Computed values

| crystal | symmetry | system | functional | remark | surface energy relative to the bulk and H2 molecules [J/m²] |
|---|---|---|---|---|---|
| 3C-SiC | F-43m | (110) surface, 15.5 Å film, hydrogen-capped | r2SCAN meta-GGA | doubtful: it includes the strain energy of another functional's geometry | -0.043 |
| SiGe(100) | Pmna | H-capped slab of thickness 7.9 Å | DFT-LDA | doubtful: it includes the strain energy of another functional's geometry | 0.185 |
| SnGe(110) | F-43m | H-capped slab of thickness 10.8 Å | DFT (PBEsol) | - | 0.424 |
| Ge-IV(110) | - | H-capped slab of thickness 7.4 Å | DFT (PBE) | doubtful: it includes the strain energy of another functional's geometry | 0.429 |
| diamond cubic Si(311) | - | H-capped slab of thickness 9.8 Å | PET-OMat-S (machine-learned potential) | - | 0.268 |
| SnSi2Ge3 | Imm2 | (010) surface, 12.3 Å film, hydrogen-capped | DFT (PBE) | - | 0.241 |
| SnSiGe2(100) | C2/m | H-capped slab of thickness 20.5 Å | PET-MAD-S 1.6 (machine-learned potential) | - | 0.327 |
| SnSi3 | P2/m | (100) surface, 17.1 Å film, hydrogen-capped | DFT (PBEsol) | - | 0.255 |